a free-standing (001) film of 6 cation layers cut from polar orthorhombic (Pca21) ZrO2, polar axis c, 1×2 cell, with 2 × (OH⁻ added on the positive face and H⁺ added on the negative face), doped with 1 Be for Zr and 1 O vacancy per 53 Å² cell, dopants in the middle layers / PBEsol on r2SCAN+rVV10 geometries (remark: not checked against measurements; includes a rearrangement of a face) / solution energy per Be, taking up wurtzite BeO and giving off monoclinic ZrO<sub>2</sub> 1.338 eV per Be
polar Pca2_1 Hf<sub>0.5</sub>Zr<sub>0.5</sub>O<sub>2</sub>(111) slab between the (0001) faces of two ruthenium electrodes shorted together, 6 cation planes thick, ordered alloy, hcp Ru strained to fit the film, abrupt single-domain model, polarization counted from cubic fluorite, with Ge in place of all the outermost cations at its top interface, polarized toward the top interface / r2SCAN+rVV10 (remark: not checked against measurements; the film became distorted at an interface) / zero-field OOP polarization of the mid-film geometry (ref. cubic fluorite) 36.2 μC cm⁻² / electric displacement at the centre of the film 37.7 μC cm⁻² / relative change in out-of-plane lattice spacing from bulk to film center at the same in-plane lattice 0.0 % / bulk value of the average out-of-plane cation–anion polar shift 0.17 Å
c-diindium trioxide, Mo<sub>In</sub>-Mg<sub>In</sub> complex, charge +2, on the In site with 6 O at 2.18 Å and the In site with 6 O at 2.13 to 2.23 Å / DFT-r2SCAN / Bader partial charge q on one indium atom lying 4.3 Å from the defect center 1.93 e / Bader partial charge q on one indium atom lying 4.4 Å from the defect center 1.93 e / Bader partial charge q on one indium atom lying 4.9 Å from the defect center 1.93 e
hydroxylated α-cristobalite SiO<sub>2</sub>(101) (single silanols, 4.9 OH/nm²), band of the rock of CH3 bonded to Si (mixed with the antisymmetric Si-C stretch of CH3 bonded to Si; the 3rd highest in wavenumber of 3 such; one mode per cell) at the reacting site before the step O-SiMe3* + WF6 → O-WF5* + SiMe3F (earlier: SiMe3(NMe2) binds at O-H and loses NMe2 as HNMe2), 1.6 nm² cell / r2SCAN+rVV10 / portion of the band attributable to the stated motion 46 %
the reaction SiBr3CH3* → SiBr2CH3* + Br* on Si-terminated Mo5Si3(110) / r2SCAN+rVV10//rev-vdW-DF2 (remark: not checked against measurements; an adsorbed state has a lower form, perhaps behind a barrier) / reaction energy for separately adsorbed reactants and products -1.62 eV
H diffusion along the coincidence interface of Ir(111) with two sheets of graphene, matched at 13:16 surface cells, rotated by 13.9°, graphene strained by -0.5% and -0.5% / RPBE+D4 (remark: the same calculation in r2SCAN missed its lab check; an idealized interface) / barrier to interstitial diffusion of H along [-101] 0.09 eV / barrier to interstitial diffusion of H along [1-21] 0.09 eV
a (100) superlattice of anatase TiO2 and GeO2, 2 and 2 cation planes in turn, stress-free, space group Pmna, the ideal anatase cell's axes, single domain at 0 K and fixed strain / DFT (LDA) (remark: the same calculation in r2SCAN+rVV10 missed its lab check) / secant permittivity along the layer normal between ±1 MV/cm 20.1 / out-of-plane ΔP at E = 1 MV/cm 1.69 μC cm⁻² / W<sub>st</sub> (1 MV/cm, E ⊥ layers) 0.84 J/cm³
solid Hf(C8H16NO)4 (C8H16NO has SMILES CC(C)N=C([O-])C(C)(C)C), molecular crystal, space group Cc, 2 formula units per primitive cell, hypothetical packing copied from the Zr analogue / rev-vdW-DF2 (remark: this method missed its lab check on differences between like compounds; this functional's sublimation energies depend on the pseudopotentials) / ΔE<sub>sub</sub> (static, no vibrations) 162.3 kJ/mol / molar sublimation enthalpy Δ_subH_m(298 K) 158.8 kJ/mol / cohesive energy of the crystal relative to unrelaxed molecules 169.1 kJ/mol / negative of the intramolecular strain energy in the crystal -6.7 kJ/mol
gaseous Ta(NEt)F3, name: (ethylimido)trifluorotantalum / CCSD(T)//ωB97X-D3(BJ) (remark: not checked against measurements) / vertical IE 10.21 eV / first adiabatic ionization energy 9.55 eV / adiabatic electron affinity E<sub>ea</sub> 0.61 eV / anion vertical detachment energy 1.94 eV
one oxygen atom introduced into the amorphous Ti<sub>37</sub>Al<sub>27</sub>C<sub>36</sub> structure, mean over cells / DFT-r2SCAN (remark: not checked against measurements; the glass itself settled at a site, which makes this unsure; a site's energy may be too low, if the glass itself settled; a cell of the glass isn't fully settled; the settled glass's own saddles weren't calculated, which makes the barrier unsure; a most stable site has a host atom moved to another place, and a lower one may have been missed; a learned potential made the glass) / ΔE<sub>ZPE</sub> for the activation energy of diffusion -0.02 eV
HfO2 (Pca21), interstitial Fe / DD-RSH-CAM (remark: a lower state may be missing; less sure for a partly filled d or f shell; this method missed its lab check) / (-2/0) CTL above the VBM 6.06 eV / (-2/0) CTL below the CBM 1.06 eV
rhombohedral perovskite lanthanum aluminium oxide, Li<sub>Al</sub> center / DFT-r2SCAN / net atomic charge of Li from Bader analysis, defect charge state 0 0.88 e / net atomic charge of Li from Bader analysis, defect charge state -2 0.89 e
magnesium and germanium co-doped zinc blende GaN, 12.5 at.% Mg and 12.5 at.% Ge on the cation sublattice, stress-free, one quasi-random Ga36Mg6Ge6N48 cell / HSE06 on r2SCAN+rVV10 geometries (remark: this method missed its lab check) / computed E<sub>g</sub> (counting any defect levels) 2.81 eV
surface-fluorinated β-Ga<sub>2</sub>O<sub>3</sub>(010), 11.6 F nm⁻², ligand transfer F* + B(NMe2)3 → NMe2* + BF(NMe2)2, which hands NMe2 to a top Ga atom (originally bonded to 3 F and 2 O), 1.37 nm² cell / rev-vdW-DF2//r2SCAN+rVV10 (remark: not checked against measurements; the surface is metastable, as it has a lower form) / ΔE<sub>ads</sub> before reaction (negative if bound) -1.05 eV / ΔE<sub>r</sub> from isolated reactants to desorbed products -1.16 eV / reaction energy before product desorption, relative to the separated reactants -1.62 eV / E<sub>des</sub>(product) 0.46 eV
cubic Y2O3 (Ia-3), Al on Y's site next to interstitial H, charge +1, on the Y site with 6 O at 2.25 to 2.33 Å / DFT-r2SCAN / Bader partial charge q on one oxygen atom lying 4.3 Å from the defect center -1.47 e
Os (osmium) (P6<sub>3</sub>/mmc), freestanding 1.08 nm (0001) film, 5 atomic layers, with 7.7 F atoms/nm² adsorbed in an ordered layer on the top face / RPBE on rescaled r2SCAN geometries (remark: not checked against measurements) / adsorption energy per F atom relative to ½ F<sub>2</sub> (negative = bound, no ZPE) -2.69 eV
wurtzite AlN (P63mc), Be on Al's site next to Sc on Al's site, charge 0, spin 1/2, about C1 symmetry, nucleus: Sc with 4 N at 2.04 to 2.08 Å, part of the defect, 3.78 Å from the atom with the most spin / PBEsol on HSE06 geometries / spin density integrated over the atom's Voronoi cell 0.000 electrons
HfO2/SiO2 on Si0.75Ge0.25(001) strained to Si, O atom (bonded to 2 Si at 1.66 to 1.67 Å with an angle of 166°; 3.3 Å from the defect's centre; 2.8 Å into the amorphous SiO2 from the Si0.75Ge0.25/SiO2 interface at the channel's lower face) at a Si dangling bond (backed by two Ge and one Si) with Sb in place of the Si (charge 0; 0.2 Å into the Si0.75Ge0.25 from the Si0.75Ge0.25/SiO2 interface at the channel's lower face) in a stack / HSE06 ΔSCF (remark: atoms' shifts narrowly missed their lab check; one small model of the interface; the alloy is an ordered stand-in) / XPS binding-energy shift of O 1s from the same atom's defect-free value -0.15 eV
Al<sub>3</sub>Sc (scandium trialuminide) (Pm-3m), substitutional Sc solute on the Al site at a coherent (111) twin boundary, a mirror twin, relative to its site in the bulk / PBEsol on rescaled r2SCAN geometries (VASP) (remark: not checked against measurements) / site energy at 0.0 Å from the fault center with 8 Al and 4 Sc neighbors 0.020 eV / site energy at 2.3 Å from the fault center with 8 Al and 4 Sc neighbors -0.075 eV
amorphous In-Ga-Zn oxide (In:Ga:Zn = 1:1:2), O atom (neighbours Ga at 1.83 Å (which has 3 O), Zn at 1.95 Å (4 O), Zn at 2.09 Å (4 O), In at 2.39 Å (5 O); 2.63 Å from the defect) at an O vacancy with one H 4.0 Å away (charge 0; as H on metal; the missing O was bonded to 2 In and 2 Zn; the metals nearest to the vacant site are Ga at 1.8 Å, In at 2.0 Å, Zn at 2.1 Å, Zn at 2.8 Å and Zn at 3.3 Å) / DFT-r2SCAN (remark: a learned potential made the glass; this form is never the stable one in HSE06) / s contribution to the local spin moment in the PAW sphere 0.008 electrons / n<sub>p</sub>↑ − n<sub>p</sub>↓ within the atomic PAW sphere 0.098 electrons
Si(OEt)4 adsorbed on Ge(100)-(2×1), with one OH and one H on each dimer, and every OH on the same side of the row, coverage 0.78 per nm², intact / rev-vdW-DF2//r2SCAN+rVV10 (remark: not checked against measurements) / electronic adsorption energy ΔE<sub>ads</sub>, exothermic negative -0.97 eV
a 3-atom Zn cluster on monolayer 1T-PtSe2, lowest flat-lying form / r2SCAN+rVV10 / minimum Zn–Zn distance within the cluster 2.41 Å / distance to the nearest surface Se atom 2.54 Å / overall charge state of the cluster from Bader charge analysis 0.89 e / cluster-projected net spin moment, Hirshfeld scheme 0.0 μB / cluster adhesion energy referenced to the unrelaxed gas-phase cluster in its supported shape (positive means bound) 1.80 eV
GaP (gallium monophosphide), P<sub>Ga</sub> center, charge +1, spin 1/2, about C3v symmetry, nucleus: Ga with 4 P at 2.35 to 2.43 Å, 4.57 Å from the atom with the most spin, mean of 6 alike / DFT-HSE06 / spin density integrated over the atom's Voronoi cell 0.001 electrons / N<sub>p</sub>↑ − N<sub>p</sub>↓ in the atom's PAW sphere -0.001 electrons / integrated d spin density inside the atomic PAW sphere 0.001 electrons
amorphous Ga-Zn-O with Ga:Zn = 1:1, H atom (neighbours Ga at 1.56 Å (which has 3 O), Ga at 1.99 Å (3 O); nearest O at 2.52 and 2.61 Å) at an O vacancy holding one H (charge -1; as H on metal; the missing O was bonded to 2 Ga and 1 Zn; nearest metals Ga at 1.7 Å, Ga at 2.0 Å, Zn at 2.2 Å, Ga at 3.6 Å and Ga at 3.6 Å) / LAK on r2SCAN geometries (remark: such values missed their lab check, which had only other elements; a learned potential made the glass; metals trap two of the electrons) / electric quadrupole coupling constant C_Q of the ²H nucleus 0.081 MHz / EFG asymmetry parameter η 0.19
C_Si near the nitrided SiO<sub>2</sub>/4H-SiC(11-20) interface, 6.8 Å into the 4H-SiC from interface 1, at a site bonded to 4 C / DFT-r2SCAN (remark: one site in one model; shallow levels aren't counted) / thermodynamically stable charge state over the entire 4H-SiC band gap 0.00 e
O at an interstitial site in amorphous In-Ga oxide (In:Ga = 2:1 at. ratio), at a site where it rests at charge 0 as a peroxide ion, with O bonded to Ga at 2.07 Å, In at 2.31 Å, In at 2.55 Å, and O bonded to In at 2.14 Å, In at 2.19 Å / DD-PBE0 (remark: a learned potential made the glass; not checked against measurements, and a related check on crystals missed; a single hole may be bound too weakly; one site in one model) / (-1/0) CTL below the CBM 0.70 eV / (-1/0) CTL above the VBM 2.52 eV
the aqueous oxidation of the Ge-Si bond of GeH2(SiH3)-SiH3 (a cluster model of SiGe) by HO2⁻, 4 further explicit waters, etchant at 1 mol/L, multistep oxidation / LC-ωPBE-D3(BJ)/SMD//B3LYP-D4 (remark: this method missed its lab check) / Gibbs free energy change from the separated reactants to the product complex at 25 °C -410.5 kJ/mol
interstitial H in amorphous Al-Sn-Zn oxide (Al:Sn:Zn = 1:2:4), charge -1, as a hydroxyl whose O is bonded to Zn at 2.07 Å, Zn at 2.09 Å, Zn at 2.10 Å, with the next O 2.07 Å from H / DFT-r2SCAN (remark: a learned potential made the glass; this method's wavenumbers just missed their lab check) / ω(O-H), harmonic stretch 3615 cm-1 / bond length d(O-H) 0.971 Å / Q<sub>B</sub>(H) 0.58 e
diffusion of hydrogen in bulk iridium / RPBE (remark: the same calculation in r2SCAN missed its lab check) / energy of H in the substitutional position above its ground-state configuration there 0.70 eV / energy of H in the interstitial position above its ground-state configuration there 0.00 eV
adsorbate-free Rh (111) facet, surface Rh atom (bonded to 9 Rh, and to Cl of the adsorbate; level with the adsorbate-free surface's top heavy atom; one of 4 alike) beside the adsorbed product of the step TaCl5 → TaCl4* + Cl*, coverage 1.01 per nm² / r2SCAN+rVV10 (remark: the product may have lower forms) / smallest bonded Rh–Rh distance 2.61 Å / maximum Rh–Rh bond length 2.74 Å / substrate–adsorbate bond distance d(Rh–Cl) 2.43 Å
amorphous In-Zn oxide (In:Zn = 2:1), O atom (bonded to 2 In and 1 Zn; to 3 In and 1 Zn without the defect; 1.90 Å from the defect) at an O vacancy holding one H (charge +1; as H on metal; the missing O was bonded to 3 In and 1 Zn; nearest metals In at 2.3 Å, In at 2.4 Å, In at 2.4 Å, Zn at 2.7 Å and In at 2.9 Å) / LAK on r2SCAN geometries (remark: such values missed their lab check; a learned potential made the glass; the structure isn't a minimum in HSE06; includes a lasting rearrangement of the glass) / NQCC C_Q for ¹⁷O 5.05 MHz
adsorbate-free Cu (111) facet, surface Cu atom (bonded to 9 Cu, and to C and Co of the adsorbate; 0.1 Å above the adsorbate-free surface's top heavy atom; one of 2 alike) beside the adsorbed product of the step CCTBA → CO* + C11H10Co2O5* (CCTBA dissociates at its Co-C bond), coverage 1.14 per nm² / PBEsol ΔSCF on r2SCAN+rVV10 geometries (remark: its lab check passed, but had no case like this; the product may have lower forms) / E<sub>B</sub>(Cu 2p3/2) (E<sub>F</sub> = 0, calibrated to one experimental line) 932.83 eV / Cu 2p3/2 core-level shift with respect to the substrate line 0.02 eV